Calculated properties

RhAl (Pm-3m, no. 221), chlorine interstitial, p(HCl) = p(H2) = 1 bar, assuming no compound formation by DFT-r2SCAN (remark: not checked against measurements; the small cell strains the interstitial, raising its energy) -> log10 of the chlorine solubility (atoms per host atom) at 100 °C -115.4, log10 of the chlorine solubility (atoms per host atom) at 400 °C -66.1, log10 of the chlorine solubility (atoms per host atom) at 800 °C -43.1